## free-standing HfO2 slab (parent phase: polar orthorhombic Pca21, orientation: (001), cation layers: 8), polar axis c, with 2 × (O replaced by 2 F) on each face per 26 Å² cell, faces named by its polarization as cut
r2SCAN+rVV10 results
remark: not checked against measurements; the film left that phase as it relaxed, and what it became depends on the search
excess stress per surface in the direction of the 5.01 Å cell edge (positive values tensile): -10.01 N/m
excess in-plane normal force per unit width per face perpendicular to the 5.01 Å cell edge (positive in tension): -7.55 N/m
abs. excess shear stress (per face, along the 5.01 Å cell axis): 0.02 N/m